- vapor-phase CH3OH addition to CrO2Cl2 producing Cr(OHCH2O)(OH)Cl2: ωB97X-D3(BJ) product H-C distance for the bond that was broken 4.14 Å, residual H···C Mayer bond order in the product after cleavage of that bond 0.00, product H-O bond length (bond formed by the reaction) 0.97 Å, BO_Mayer(H–O) of the new bond in the product 0.92, product C-O bond length (bond formed by the reaction) 1.40 Å, BO_Mayer(C–O) of the new bond in the product 0.94
- SiH2Cl2* → SiH2Cl* + Cl* elementary reaction on Si-terminated IrSi ((011) facet, axes b < a < c) with an F precoverage of 5.1 per nm², 1.57 nm² cell: RPBE//rev-vdW-DF2 (remark: only an estimate, as no saddle converged) E_a,rev (from separately adsorbed products) 0.80 eV